Computed values

VCl3 (R-3) by DFT-PBEsol -> bandwidth W of the frontier d states 0.77 eV, maximum hopping amplitude t_max of the frontier d bands 0.148 eV, dimensionality of the network of ions linked by large transfer integrals 2, variation in orbital energy among the frontier d orbitals 0.06 eV